Simulation summary

SnS₂ (Fd-3m), iodine-for-sulfur substitution, 1 in 32 by r2SCAN (remark: doubtful) => substitution energy 0.6 eV
Sr₂Pd₃AuGa₄ (P-4m2), lithium-for-gallium substitution (site 1 of 3), 1 in 16 by PBEsol => substitution energy 0.4 eV
YCuIn (P31m), zinc-for-copper substitution (next to 3 In and 6 Y), 1 in 9 by r2SCAN+rVV10 => substitution energy -0.2 eV
B2 NiMn (Pm-3m), Ta substituting for Ni, 1 in 16 by r2SCAN => substitution energy 1.1 eV
GeSb₂Se₂Te₂ (Cm), iodine-for-tellurium substitution (next to 3 Sb), 1 in 12 by rMS-RPBEl (remark: doubtful: it includes the strain energy of another functional's geometry) => substitution energy 0.7 eV
Rb₂MgCdF₆ (P4/mmm), bromine-for-fluorine substitution (next to 2 Cd), 1 in 18 by mBEEF (remark: doubtful: it includes the strain energy of another functional's geometry) => substitution energy 3.4 eV
PdGeS₂Se (C2/m), oxygen-for-sulfur substitution (2-fold site), 1 in 12 by vdW-DF2 (remark: doubtful: it includes the strain energy of another functional's geometry) => substitution energy -1.3 eV
Mg₄Ag₃Ga (P4/mmm), tin-for-magnesium substitution (8-fold site), 1 in 16 by HSE06 (remark: doubtful) => substitution energy 0.6 eV
ZrFe4Au (F-43m), Al substituting for Fe, 1 in 16 by OFR2 (remark: doubtful: it includes the strain energy of another functional's geometry) => substitution energy -0.6 eV
Cd₃HgS₂Se₂ (R3m), indium-for-mercury substitution, 1 in 4 by r2SCAN (remark: doubtful) => substitution energy -0.6 eV
V₄CP₂N (P-3m1), oxygen-for-nitrogen substitution, 1 in 4 by LDA (remark: doubtful: it includes the strain energy of another functional's geometry) => substitution energy -0.2 eV
InGa₅PAs₅ (P2), tellurium-for-arsenic substitution (site 3 of 3), 1 in 10 by r2SCAN+D4 (remark: doubtful) => substitution energy 1.1 eV